Calculated properties

Q: What does rev-vdW-DF2 give for the band of the Si-O stretch of OH bonded to Si (mixed with the motion of the slab's own bonds; bend of OH bonded to Si; the higher in wavenumber of 2 such; 2 modes per cell) at the reacting site after the step O-MoCl4* + N2H4 → O-MoCl3(NHNH2)* + HCl (earlier: MoCl5 binds at O-H and loses Cl as HCl) on α-cristobalite SiO2(101) surface with 4.9 single silanol groups per nm² (1.6 nm² supercell) (remark: such values missed their lab check in r2SCAN+rVV10; the product may have lower forms)?
A: The intensity-weighted mean harmonic frequency is 967 cm-1.